Q: What does DFT (r2SCAN) give for Sr3Au4Ga4 [Immm]?
A: The E_form is -0.67 eV atom⁻¹.

Task: estimate the DFT (r2SCAN) result for Sr4PdO6 [R-3c].
Answer: E_form -2.45 eV atom⁻¹